{"formula": "clean Si(001)-2×1, strained by −1.5% in its plane", "case": "reaction BH3(g) → BH2* + H* (dissociative adsorption) at the two atoms of one dimer (bare Si and bare Si), 2.29 nm² cell", "xc": "rev-vdW-DF2//r2SCAN+rVV10", "remark": "not checked against measurements", "adsorption energy of the reactant before it reacts (negative values mean binding) [eV]": -1.92, "ΔE_rxn from the separated reactants to the product [eV]": -1.89}
{"formula": "amorphous SiO2 with 4.1 Si-CH3 per nm²", "case": "etch step (*O)2Si(CH3)2 + H2O(g) → (*O)Si(CH3)2(OH) + *OH (H2O breaking the Si-O back bond), at the Si that starts bonded to O at 1.64, O at 1.65, C at 1.84 and C at 1.85 Å, whose 1.64 Å bond breaks, 1.45 nm² cell", "xc": "HSE06-D3(BJ)//r2SCAN+rVV10 with a ωB97M-V cluster correction", "remark": "not checked against measurements; one patch of a glass that a learned potential made; one site of one small amorphous model", "ΔE_ads prior to reaction (< 0 when bound) [eV]": -0.40}